DFT results

Mg2Cd3Se5(1 5 0) surface (space group Cmc2_1) was studied in r2SCAN+rVV10, where its E_surf equals 0.49 J/m^2.
Within r2SCAN+rVV10, AuInTe2 (space group I-42m) is found to have a ΔH_f of -0.28 eV atom⁻¹.
Within r2SCAN+U, Ba2ZnMoO6 (space group Fm-3m) is found to have a computed VBM–CBM gap of 2.64 eV.
Within r2SCAN meta-GGA, Cu16MnMo7O32 (space group P1) is found to have a maximum atomic magnetic moment μ_max of 1.57 μ_B, a saturation magnetization of 0.02 T and an E(lowest non-FM order) − E(FM) of 6 meV per magnetic atom.